Mg5 Sb1 Y6 (#65) by DFT-r2SCAN → 400–700 nm absorption cross section per volume of a sphere in water in the small-particle limit 19 μm²/μm³, 700–1350 nm absorption cross section per volume of a sphere in water in the small-particle limit 4.9 μm²/μm³
Ag2 Pd2 Zn1 (#139) by DFT-r2SCAN → 400–700 nm absorption cross section per volume of a sphere in water in the small-particle limit 25 μm²/μm³, 700–1350 nm absorption cross section per volume of a sphere in water in the small-particle limit 5.2 μm²/μm³
In4 Sc3 Zn2 (#12) by DFT-r2SCAN → 400–700 nm absorption cross section per volume of a sphere in water in the small-particle limit 13 μm²/μm³, 700–1350 nm absorption cross section per volume of a sphere in water in the small-particle limit 5.5 μm²/μm³
Co2 La8 Ru1 (#12) by DFT-r2SCAN → 400–700 nm absorption cross section per volume of a sphere in water in the small-particle limit 16 μm²/μm³, 700–1350 nm absorption cross section per volume of a sphere in water in the small-particle limit 4.3 μm²/μm³
RhB (Pnma) by DFT-r2SCAN → 400–700 nm absorption cross section per volume of a sphere in water in the small-particle limit 9.7 μm²/μm³, 700–1350 nm absorption cross section per volume of a sphere in water in the small-particle limit 2.2 μm²/μm³
Cu1 H6 Sr2 (#139) by DFT-r2SCAN → 400–700 nm absorption cross section per volume of a sphere in water in the small-particle limit 9.9 μm²/μm³, 700–1350 nm absorption cross section per volume of a sphere in water in the small-particle limit 31 μm²/μm³
BaYPd2Ga2 (P-3m1) by DFT-r2SCAN → 400–700 nm absorption cross section per volume of a sphere in water in the small-particle limit 33 μm²/μm³, 700–1350 nm absorption cross section per volume of a sphere in water in the small-particle limit 4.3 μm²/μm³
Cu1 Zn2 Zr3 (#123) by DFT-r2SCAN → 400–700 nm absorption cross section per volume of a sphere in water in the small-particle limit 15 μm²/μm³, 700–1350 nm absorption cross section per volume of a sphere in water in the small-particle limit 5.0 μm²/μm³
Ru5 Sc4 Ti1 (#123) by DFT-r2SCAN → 400–700 nm absorption cross section per volume of a sphere in water in the small-particle limit 12 μm²/μm³, 700–1350 nm absorption cross section per volume of a sphere in water in the small-particle limit 8.9 μm²/μm³
Al1 Ga2 Mg1 Sr1 (#119) by DFT-r2SCAN → 400–700 nm absorption cross section per volume of a sphere in water in the small-particle limit 13 μm²/μm³, 700–1350 nm absorption cross section per volume of a sphere in water in the small-particle limit 5.4 μm²/μm³
Ga2 Ti1 V1 (#123) by DFT-r2SCAN → 400–700 nm absorption cross section per volume of a sphere in water in the small-particle limit 14 μm²/μm³, 700–1350 nm absorption cross section per volume of a sphere in water in the small-particle limit 5.7 μm²/μm³
ordered YSn₀.₅Si₀.₅ (#11) by DFT-r2SCAN → 400–700 nm absorption cross section per volume of a sphere in water in the small-particle limit 13 μm²/μm³, 700–1350 nm absorption cross section per volume of a sphere in water in the small-particle limit 7.6 μm²/μm³
Zr4BiSb (I4mm) by DFT-r2SCAN → 400–700 nm absorption cross section per volume of a sphere in water in the small-particle limit 17 μm²/μm³, 700–1350 nm absorption cross section per volume of a sphere in water in the small-particle limit 5.4 μm²/μm³
Rh2CuSn2 (Pmma) by DFT-r2SCAN → 400–700 nm absorption cross section per volume of a sphere in water in the small-particle limit 19 μm²/μm³, 700–1350 nm absorption cross section per volume of a sphere in water in the small-particle limit 6.5 μm²/μm³
Al2 Au2 Sn1 (#194) by DFT-r2SCAN → 400–700 nm absorption cross section per volume of a sphere in water in the small-particle limit 10 μm²/μm³, 700–1350 nm absorption cross section per volume of a sphere in water in the small-particle limit 4.0 μm²/μm³
Cu1 Se2 Zn1 (#156) by DFT-r2SCAN → 400–700 nm absorption cross section per volume of a sphere in water in the small-particle limit 7.3 μm²/μm³, 700–1350 nm absorption cross section per volume of a sphere in water in the small-particle limit 31 μm²/μm³